Simulation summary

RPBE predicts that Hf diffusing along the Σ11 (113)[1-10] STGB of fcc Ir (remark: the same calculation in r2SCAN missed its lab check) has a segregation energy from the energetically most favorable site in bulk iridium (negative if exothermic) of -0.32 eV.